Computed values

Calculations on ZnPb2I6 (P-31m) (on the lattice of Pb2CdI6) with evGW0@r2SCAN yield a calculated direct gap E_g,dir of 3.678 eV.
With HSE06+D3, we obtain for InPCl6 (P312) a calculated direct gap E_g,dir of 3.782 eV.
Calculations on NbK2SbO6 (Fm-3m) with HSE06 yield a calculated direct gap E_g,dir of 4.019 eV.
Calculations on BaS2 (Immm) (+3.6% biaxial strain in the (010) plane, other dimensions held) with DD-PBE0 yield a calculated direct gap E_g,dir of 3.030 eV.
Calculations on Ca3SrS4 (P4/mmm) with HSE06 yield a calculated direct gap E_g,dir of 3.419 eV, a direction-averaged hole mass m_h (harmonic mean) of 0.505 m_e, a G_H of 39.42 GPa, a polycrystalline Young's modulus (Hill) of 96.22 GPa, an elastic constant C11 of 107.1 GPa and an elastic constant C12 of 41.67 GPa.
Calculations on Y2Se3 (P-3m1) with HSE06 yield a calculated direct gap E_g,dir of 2.318 eV.
With HSE06, we obtain for Sr2LiNS (P4/mmm) a calculated direct gap E_g,dir of 1.417 eV and a median photon energy hν for optical transitions of 6.205 eV.
With HSE06, we obtain for Li2ScGaTe4 (I-4) a calculated direct gap E_g,dir of 2.468 eV.
Calculations on CdK4P2 (R-3m) with M06-2X yield a calculated direct gap E_g,dir of 2.966 eV.
Calculations on rhombohedral perovskite NbKO3 with HSE06 yield a calculated direct gap E_g,dir of 4.865 eV.
Calculations on TiHfO4 (I41md) (+1.2% uniaxial strain along [001]) with r2SCAN yield a calculated direct gap E_g,dir of 2.870 eV.
Calculations on InSbS3 (Cmc21) with HISS yield a calculated direct gap E_g,dir of 1.925 eV.